Crystal, Symmetry, System, Functional, Remark, E_f [eV atom⁻¹]
iron(II) tantalate, "C2/m, no. 12", -, DFT-HSE06, -, -2.62
SrYO, C2/m, -, DFT-PBEsol, -, -1.95
Fe₃Si₄, "C2/m, no. 12", -, r2SCAN+rVV10, -, -0.08
Ta₂Te₃, "P2₁/m, no. 11", -, DFT-PBEsol, doubtful: the cell's symmetry or starting geometry may have kept it from a lower structure, -0.29
CaMg₃, "P6₃/mmc, no. 194", -, DFT-PBEsol, -, -0.06
LaNiPt3Ga6, P-6m2, -, DFT (LDA), doubtful: it includes the strain energy of another functional's geometry, -0.73
Zr₆C₂O, "Pnnm, no. 58", -, DFT-PBEsol, -, -1.06
Co3Pt2Al, P4/mmm, -, MACE-MPA-0 (machine-learned potential), -, -0.20
ordered In₀.₄Al₀.₄Ga₀.₂As₀.₈Sb₀.₂, "Imm2, no. 44", -, DFT-r2SCAN, -, -0.43
titanium monotelluride, "P4/nmm, no. 129", "two-dimensional crystal, 1 layer thick", DFT-r2SCAN, doubtful: it includes the strain energy of another functional's geometry, -0.75
ordered Cu₂ZrTe₀.₅S₂.₅, "Cm, no. 8", -, DFT-PBEsol, -, -0.84
EuCuGa2, Cmcm, -, DFT-HSE06, -, -0.41
Mn3SnC, Cmcm, -, BEEF-vdW, doubtful: it includes the strain energy of another functional's geometry, 0.01
MnFe₄Ge₃, "Im3̄m, no. 229", -, DFT-HSE06, doubtful: it includes the strain energy of another functional's geometry, 0.37
ordered In₀.₇₅Al₀.₂₅P₀.₅Sb₀.₅, "Amm2, no. 38", -, DFT-r2SCAN, -, -0.29
TiNbRu₂, "P4/mmm, no. 123", -, DFT-PBEsol, -, -0.47
VTeSe₄, "P1̄, no. 2", "two-dimensional crystal, 1 layer thick", rVV10, -, -0.14
potassium lanthanum sulfide, "R3̄m, no. 166", -, DFT-r2SCAN, -, -2.22
SrY3Pd4, Cm, -, DFT-r2SCAN, -, -0.82
Hf2TiMoSi2, P21/m, -, DFT-r2SCAN, -, -0.76
ordered Ga₀.₂₅Al₀.₇₅P₀.₂₅Sb₀.₇₅, "R3m, no. 160", -, DFT (LDA), doubtful: it includes the strain energy of another functional's geometry, -0.20
FeRh2S4, Fd-3m, -, MS2, doubtful: it includes the strain energy of another functional's geometry, -0.37
ordered Sn₀.₇₅Ge₀.₂₅Te₀.₆₂₅Se₀.₃₇₅, "Immm, no. 71", -, SG4, -, -0.28
BaInAlTe₄, "P4/nbm, no. 125", -, DFT-HSE06, -, -1.02